| Compound | Space group | System | Functional | ΔEf [eV] |
|---|---|---|---|---|
| monoclinic Ga₂AlNP₂ | Cm | neutral Ga antisite on the Al site (Ga_Al) (next to 1 N), pure-element reservoirs, 36-atom supercell | PET-OMAD-S (machine-learned potential) | 0.42 |